Simulation summary

compound	symmetry	system	theory	remark	result	measured
rhombohedral Cd$_{4}$Hg$_{3}$S$_{6}$Se	R3m, No. 160	-	DFT-HSE06	-	calculated largest energy gap near the Fermi level 0.681 eV; calculated HOMO-LUMO gap 0.681 eV	-
tetragonal indium bismuthide (InBi)	P4/nmm, No. 129	Ru replacing In, substituted fraction x = 1/16	DFT (LDA)	doubtful: it includes the strain energy of another functional's geometry	energy of substitution 1.56 eV	-
NaBiF₆ (sodium hexafluorobismuthate)	R-3, No. 148	neutral Vac_F, vs. pure elements, 32 atoms/cell	r2SCAN+D3(BJ)-ATM	doubtful: it includes the strain energy of another functional's geometry	E$_{form}$ 2.71 eV	-
Zr5NbC6	C2/m	neutral C vacancy (site 2 of 2), 36-atom cell	DFT-PBEsol	-	electronic DOS in a window of about ±0.4 eV centered on the Fermi energy 0.222 states/eV per atom	-
rhombohedral LiFeO$_{3}$	R-3, No. 148	Mn replacing Fe, substituted fraction x = 1/8	PBEsol+DMFT	-	long-time d-shell moment in the paramagnet (maximum over sites) 2.772 μ_B; instantaneous d-shell moment (maximum over sites) 3.057 μ_B	-
rhombohedral CaPd$_{3}$Au$_{2}$	R-3m, No. 166	-	DFT-r2SCAN	-	a-axis length 5.825 Å; c-axis lattice parameter 21.24 Å; calculated density 12.02 g/cc; mean NN distance 2.834 Å; shortest interatomic distance 2.816 Å	-
monoclinic Ga$_{2}$AlBAs$_{4}$	Cm, No. 8	-	DFT (LDA)	-	calculated largest energy gap near the Fermi level 0.552 eV; calculated HOMO-LUMO gap 0.552 eV	-
orthorhombic LaYNiCu	Amm2, No. 38	neutral Ni antisite on the Cu site, 24-atom supercell, elemental reference states	DFT-HSE06	doubtful: it includes the strain energy of another functional's geometry	E$_{form}$ -0.37 eV	-
monoclinic ordered Mg$_{0.75}$Zn$_{0.25}$O (010)	Cm, No. 8	8.2 Å thin film	DFT-HSE06	-	calculated minimum direct band gap 4.143 eV	-
tetragonal Zr$_{2}$NbRh (110)	P4/mmm, No. 123	7.0 Å thin film	r2SCAN+SOC	-	work function φ 4.18 eV	-
CsAu2P	Cmcm	(010) surface, 14.4 Å film	DFT-HSE06	-	calculated energy gap 1.68 eV	-
tetragonal Sc$_{2}$CoIn (110)	P4/mmm, No. 123	8.9 Å thin film	DFT-r2SCAN	-	surface energy σ 1.40 J/m^2	-
CeCo₂B₂C	I4/mmm	-	MACE-MPA-0 (machine-learned potential)	-	volume 10.8 Å3/atom	-
cubic Nb$_{3}$Bi	Pm-3n, No. 223	Al replacing Bi, substituted fraction x = 1/8	PET-MAD-S 1.6 (machine-learned potential)	-	energy of substitution -0.95 eV	-
orthorhombic YAlN$_{2}$	Pna2$_{1}$, No. 33	-	mTASK	-	calculated energy gap 3.80 eV	-
orthorhombic V$_{3}$Pd$_{5}$	Cmmm, No. 65	neutral Pd-site vacancy (site 3 of 3), vanadium-rich, 32 atoms/cell	DFT-PBEsol	-	E$_{form}$ 2.03 eV	-
tetragonal ordered Ta$_{0.8}$Nb$_{0.2}$Ir	P4/mmm, No. 123	Sc replacing Ta (site 2 of 2), substituted fraction x = 1/16	DFT-PBEsol	-	energy of substitution -0.01 eV	-
Ti2Ag	I4/mmm	-	PET-OMAD-S (machine-learned potential)	-	volume 16.5 Å3/atom	-
Cu2CdSnSe3Te	Cm	-	DFT-HSE06	doubtful	calculated largest energy gap near the Fermi level 0.576 eV	-
Ag$_{8}$Ge	-	(100) film, ≈9-Å-thick layer	DFT-HSE06	-	electronic DOS in a window of about ±0.2 eV centered on the Fermi energy 0.256 states/eV per atom	-
rhombohedral CoPdGe$_{2}$Si$_{2}$ (11-20)	R3m, No. 160	7.9 Å thin film	DFT-PBEsol	-	work function φ 4.85 eV	-
tetragonal ScNiAlN	P4/nmm, No. 129	-	DFT-r2SCAN	-	calculated energy gap 0.00 eV	-
monoclinic Zn$_{3}$CoF$_{8}$	C2/m, No. 12	-	MACE-MPA-0 (machine-learned potential)	-	bulk modulus 97 GPa	-
alpha-cristobalite silicon dioxide (101)	P4$_{1}$2$_{1}$2, No. 92	8.2 Å thin film	r2SCAN+D4	-	conduction band minimum below the vacuum level 2.73 eV	SiO2 (amorphous): electron affinity 0.9 eV (298 K)
orthorhombic HfCoAs (001)	Pnma, No. 62	10.7 Å thin film	DFT-HSE06	-	calculated energy gap 0.00 eV	-
molybdenum dioxide (MoO$_{2}$)	-	(111) film, ≈8 Å thick, O → S substitution at the outermost O sites	WC	-	electronic DOS in a window of about ±0.2 eV centered on the Fermi energy 0.661 states/eV per atom; near-E$_{F}$ spin polarization 1.65 %; maximum atom-resolved spin moment 1.231 μ_B	-
rhombohedral La$_{3}$Y$_{5}$S$_{8}$	R-3m, No. 166	Te replacing S (next to 2 La and 4 Y), substituted fraction x = 1/16	DFT (LDA)	-	electronic DOS in a window of about ±0.4 eV centered on the Fermi energy 0.445 states/eV per atom	-
L12 NbIr$_{3}$	-	Zn replacing Nb, substituted fraction x = 1/8	PET-OMAD-S (machine-learned potential)	-	energy of substitution 1.91 eV	-
monoclinic ZrSeTe	Cm, No. 8	-	r2SCAN+D3(BJ)	-	electronic DOS in a window of about ±0.4 eV centered on the Fermi energy 0.190 states/eV per atom	-
monoclinic La$_{2}$FeCoCGe$_{2}$ (010)	Cm, No. 8	10.1 Å thin film	DFT (LDA)	-	work function φ 3.93 eV	-
HgMnF6	R-3	neutral F vacancy, 32-atom cell	DD-r2SCANH	-	calculated largest energy gap near the Fermi level 4.517 eV; calculated HOMO-LUMO gap 4.517 eV; net spin magnetic moment per cell 13 μ_B; maximum atom-resolved spin moment 3.440 μ_B	-
trigonal InGa$_{7}$TeSe$_{7}$	P3m1, No. 156	-	rVV10	-	a-axis length 3.924 Å; c-axis lattice parameter 32.34 Å	-